Computed values

| Crystal | Space group | System | Method | Single-axis r.m.s. atomic displacement √⟨u²⟩ of Cu at T = 298 K (r2SCAN meta-GGA) [Å] |
|---|---|---|---|---|
| SrCu2GeS4 | I-42m | element: Cu | r2SCAN, harmonic | 0.151 |